C4H12F4O2S2Sn2 in #2, pressurized to 4.5 GPa
functional: rVV10
remark: without LO-TO splitting
highest Γ-point phonon frequency: 3136 cm⁻¹

TaTi6 in #139
functional: DFT (PBEsol)
remark: without LO-TO splitting
highest Γ-point phonon frequency: 229 cm⁻¹

MgLi2SiS4 in #121
functional: MACE-MPA-0 (machine-learned potential)
remark: without LO-TO splitting
highest Γ-point phonon frequency: 495 cm⁻¹

Ti3V2N4 in #12
functional: DFT (PBEsol)
remark: without LO-TO splitting
highest Γ-point phonon frequency: 699 cm⁻¹